Calculated properties

DFT-LDA gives ZrTi5N6 [C2/m] a density of states within about 0.4 eV of the Fermi level of 0.393 states/eV per atom. MS2 predicts that neutral V_C (next to 4 Nb) in trigonal NbSiC2 [P3m1] (32-atom cell) has a density of states within about 0.4 eV of the Fermi level of 0.235 states/eV per atom.